DFT results

crystal & system & method & remark & result \\
\hline
unsupported (101) nanosheet comprising 6 cationic layers of t-HfO$_{2}$ (P42/nmc) & 3.6 × 3.6 × 5.2 Å cell setting, adsorbate-free, 2 Hf-site La dopant(s) and 1 vacant O site(s) per 45 Å² cell, dopants at mid-thickness & r2SCAN+rVV10 & not checked against measurements; includes the doped film's leaving its phase & solution energy (taking up hexagonal La2O3 and giving off monoclinic HfO2) -0.480 eV per La; magnitude of the change on doping in the vacuum-level step 0.48 eV \\
polar o-phase (Pca21) Hf$_{0.5}$Zr$_{0.5}$O$_{2}$ (001) film with 6 layers of metal ions and vacuum on both sides & polar axis c, Hf and Zr in alternate planes, 1×2 cell, with 2 × (OH⁻ added on the positive face and H⁺ added on the negative face), doped with 2 La for Hf and 1 O vacancy per 53 Å² cell, dopants in the outermost cation layer at the polarization's negative face & PBEsol on r2SCAN+rVV10 geometries & not checked against measurements & solution energy (taking up hexagonal La2O3 and giving off monoclinic HfO2) -0.707 eV per La \\